First-principles data

According to transition-state theory on optB88-vdW//r2SCAN+rVV10, the reaction Ru(tmm)(CO)3 → Ru(tmm)(CO)2* + CO (Ru(tmm)(CO)3 = tricarbonyl(trimethylenemethane)ruthenium) at a full inhibitor layer of 3-hexyne (bound by hexyne → C6H10*; 0.6 per nm²) on disordered RuO2 adlayer on Ru(0001) with surface OH coverage of 3.8 per nm² (model of native RuOx on Ru) (1.57 nm² cell, gas at 10 Pa) (remark: not checked against measurements; a spectator ligand has slipped on or left its metal; from a constrained structure, not a true saddle; its electronic state is in doubt; one patch of a glass that a learned potential made; the true top may be higher; with estimated vibrations) has a log10 of the net rate per site in s⁻¹, ignoring competing reactions (150 °C) of -5.9, a log10 of the net rate per site in s⁻¹, ignoring competing reactions (250 °C) of -4.9 and a log10 of the net rate per site in s⁻¹, ignoring competing reactions (350 °C) of -4.2.
At the transition-state theory on r2SCAN+rVV10 level, the reaction Mo(cht)(CO)3 → C10H7MoO3* + H* (by C-H scission, on the surface's metal atoms; Mo(cht)(CO)3 = tricarbonyl(cycloheptatriene)molybdenum) at a full inhibitor layer of pyridine (bound by pyridine → C5H4N* + ½ H2; 4.5 per nm²), less one molecule per cell, on bare TiN(100) surface (1.78 nm² cell, gas at 10 Pa) (remark: not checked against measurements; a product has no bond to the surface, and might desorb; assumes that the H is carried off; its electronic state is in doubt; with estimated vibrations) shows a log10 of the net rate per site in s⁻¹, ignoring competing reactions (150 °C) of -23.2, a log10 of the net rate per site in s⁻¹, ignoring competing reactions (250 °C) of -19.4 and a log10 of the net rate per site in s⁻¹, ignoring competing reactions (350 °C) of -16.8.
According to transition-state theory on rev-vdW-DF2//r2SCAN+rVV10, the reaction Ru(dmpd)* + H2 → RuH(dmpd)* + H* (with that H on an atom that held the fragment) on amorphous TiO2 with 4.1 OH per nm², carrying the product of O-H* + Ru(dmpd)2 → O-Ru(dmpd)* + Hdmpd (1.46 nm² cell, gas at 10 Pa) (remark: not checked against measurements; one patch of a glass that a learned potential made; the precursor's own reaction is doubtful; the product can fall back, so it assumes a further step that takes 1 s) has a log10 of the net rate per site in s⁻¹, ignoring competing reactions (150 °C) of -6.1, a log10 of the net rate per site in s⁻¹, ignoring competing reactions (250 °C) of -7.0, a log10 of the net rate per site in s⁻¹, ignoring competing reactions (350 °C) of -7.5 and a log10 of the net rate per site in s⁻¹, ignoring competing reactions (450 °C) of -7.9.
According to transition-state theory on optB88-vdW//r2SCAN+rVV10, the reaction [C4H9S]* + MoCl5 → Cl* + [C4H9S]MoCl4 at a full inhibitor layer of butanethiol (bound by BuSH → C4H9S* + ½ H2; 6.5 per nm²) on bare NiAl(110) (0.92 nm² cell, gas at 10 Pa) (remark: not checked against measurements; an inhibitor lifts off the surface, over an unknown barrier; from a constrained structure, not a true saddle; includes a rearrangement of the surface; the adsorbed precursor is ionized, so this holds only at about one per cell; the separated products may be too high; the top is only an upper limit; the top may be a constrained point on the way into the layer; with estimated vibrations) has a log10 of the net rate per site in s⁻¹, ignoring competing reactions (250 °C) of -11.0, a log10 of the net rate per site in s⁻¹, ignoring competing reactions (400 °C) of -8.7 and a log10 of the net rate per site in s⁻¹, ignoring competing reactions (550 °C) of -7.1.